DFT results

formula & space group & case & method & remark & result & measured \\
\hline
Mn$_{8}$V & I4/mmm, #139 & - & DFT (PBEsol) & - & crystallographic density D$_{x}$ 8.440 g/cm3; mean nearest-neighbour distance 2.397 Å; unit-cell parameter a 8.327 Å; lattice constant c 2.783 Å; average distance from the Mn site to its 8 nearest neighbors 2.406 Å & - \\
Li2HgSiSe3Te & P1 & P1 order with 50% unlike pairs & DFT (PBEsol) & - & average electron effective mass 0.15 m₀ & - \\
MoNbSe$_{8}$Ti$_{2}$ & Cm, #8 & - & hybrid DFT (HSE06) & - & highest spin magnetic moment among all atomic sites 0.505 μB & - \\
C$_{3}$Hf$_{4}$N$_{2}$Nb & R$\bar{3}$m, #166 & - & DFT (r2SCAN) & - & calculated bandgap 0.00 eV & - \\
O$_{8}$ScSe$_{2}$Tl & P$\bar{3}$m1, #164 & - & DFT (r2SCAN) & - & volume per atom 17.2 Å³/atom & - \\
AlGaPSb & Pm, #6 & - & hybrid DFT (HSE06) & - & calculated E$_{g}$^dir 0.660 eV & - \\
Ba$_{4}$Pd & Pm$\bar{3}$m, #221 & - & MS-B86bl & - & formation energy per atom -0.23 eV atom⁻¹ & - \\
CsCl-type BrCs & - & -2.4% biaxial strain in the (110) plane & DFT (PBEsol) & - & average electron effective mass 0.30 m₀ & - \\
FSSm & P4/nmm, #129 & - & HSEsol & - & highest spin magnetic moment among all atomic sites 4.938 μB & - \\
alpha-Fe2O3 & R-3c & - & MS-B86bl & - & magnetization M 1.99 μB/atom & saturation moment per atom = 0.002 μB (α (hematite), in a saturating field, along perpendicular to [111], weak ferromagnetic moment of canted antiferromagnet) \\
perovskite GeO$_{3}$Zn & Pnma, #62 & - & DFT (r2SCAN) & - & unit-cell parameter a 5.083 Å; cell length b 7.324 Å; lattice constant c 5.002 Å; crystallographic density D$_{x}$ 6.635 g/cm3; mean nearest-neighbour distance 1.918 Å & - \\
P2OS2 & C2/m & - & MACE-MPA-0+D3(BJ) (machine-learned potential) & without LO-TO splitting & highest phonon wavenumber at q = 0 (without LO–TO splitting) 598 cm⁻¹ & - \\
AlAs$_{2}$In$_{2}$Sb & P$\bar{3}$m1, #164 & - & TASK & - & calculated bandgap 0.00 eV & - \\
Ag3Pd5 & C2/m & C2/m order with 54% unlike pairs & r2SCAN+D3(BJ) & doubtful: the average over energy may be far from the value at the Fermi level itself, and can even change the other way & DOS near E$_{F}$ (about ±0.2 eV) 0.783 states/eV per atom & - \\
Ga4BN4Sb & R3m & - & MACE-MPA-0 (machine-learned potential) & without LO-TO splitting & highest phonon wavenumber at q = 0 (without LO–TO splitting) 709 cm⁻¹ & - \\
In3Al2PSb4 & C2 & +1.5% biaxial strain in the (001) plane & DFT (r2SCAN) & - & average electron effective mass 0.06 m₀ & - \\
FeLaO$_{3}$ & Imma, #74 & - & hybrid DFT (HSE06) & - & calculated E$_{g}$^dir 3.675 eV; highest spin magnetic moment among all atomic sites 4.089 μB & FeLaO3 (Pnma): ordered moment = 4.6 μB (for Fe) \\
Cd3HgS4 & Pmm2 & - & hybrid DFT (HSE06) & - & average electron effective mass 0.14 m₀ & - \\
CuCo & Pmma & - & EAM (force field) & - & compression modulus 144 GPa & - \\
CuMoSe$_{4}$ & P$\bar{1}$, #2 & P-1 order with 0% unlike pairs & DFT (r2SCAN) & doubtful: this method may have relaxed the cell to another structure than the given one & volume per atom 20.8 Å³/atom & - \\
Ba$_{2}$Mn$_{2}$O$_{5}$ & P4/mmm, #123 & - & DFT (PBEsol) & not the ground state & volume per atom 13.6 Å³/atom & - \\
GeS$_{2}$Sc$_{2}$Te$_{2}$ & Pmm2, #25 & - & TM & - & DOS near E$_{F}$ (about ±0.4 eV) 0.096 states/eV per atom & - \\
Au$_{2}$CdGeS$_{4}$ & Pmn2$_{1}$, #31 & on the lattice of Ag2CdGeS4 & DFT (PBEsol) & doubtful & imaginary refractive index (589 nm) 0.412 & - \\
Ag$_{9}$NTe$_{3}$ & Pm$\bar{3}$m, #221 & - & DFT (PBEsol) & - & Voigt-Reuss-Hill Poisson ratio ν$_{VRH}$ 0.440; longitudinal acoustic velocity (polycrystalline average) 3.272 km s⁻¹; transverse wave speed c$_{T}$ in a polycrystalline solid 1.072 km s⁻¹; Debye characteristic temperature from elastic data 133.7 K & - \\
CoPtRh$_{6}$ & Cmmm, #65 & - & MACE-MPA-0 (machine-learned potential) & without LO-TO splitting & highest phonon wavenumber at q = 0 (without LO–TO splitting) 229 cm⁻¹ & - \\
Cu$_{5}$Nb$_{8}$Ru$_{3}$ & P4mm, #99 & - & DFT (r2SCAN) & - & second-order elastic constant C$_{33}$ 254.3 GPa; second-order elastic constant C$_{44}$ 82.29 GPa; Voigt-Reuss-Hill Poisson ratio ν$_{VRH}$ 0.372; longitudinal acoustic velocity (polycrystalline average) 5.455 km s⁻¹; transverse wave speed c$_{T}$ in a polycrystalline solid 2.462 km s⁻¹; Debye characteristic temperature from elastic data 332.3 K & - \\
Br$_{4}$ClInK$_{2}$ & I4mm, #107 & - & DFT (r2SCAN) & doubtful & directionally averaged hole effective mass (harmonic mean) 1.716 m₀ & - \\
Fe$_{3}$MnPdPt$_{5}$ & Pmm2, #25 & - & MACE-MPA-0 (machine-learned potential) & not the ground state & isotropic shear modulus μ (Hill approximation) 75.71 GPa; Young's modulus (Voigt–Reuss–Hill average) 201.3 GPa; Voigt-Reuss-Hill Poisson ratio ν$_{VRH}$ 0.330; longitudinal acoustic velocity (polycrystalline average) 4.474 km s⁻¹; transverse wave speed c$_{T}$ in a polycrystalline solid 2.256 km s⁻¹; Debye characteristic temperature from elastic data 308.4 K & - \\
Ca$_{2}$Hf$_{2}$O$_{3}$S$_{3}$ & Fmm2, #42 & - & evGW0@r2SCAN & - & calculated bandgap 3.35 eV & - \\
NbPtS2Se2 & Pm & at 4 GPa & DFT-LDA & - & DOS near E$_{F}$ (about ±0.2 eV) 0.473 states/eV per atom & - \\
YOs2Ge2 & I4/mmm & - & MACE-MPA-0 (machine-learned potential) & - & formation energy per atom -0.39 eV atom⁻¹ & - \\
S$_{6}$SnTaTi & R3, #146 & +1.6% biaxial strain in the (0001) plane & optB88-vdW & - & DOS near E$_{F}$ (about ±0.2 eV) 0.212 states/eV per atom & - \\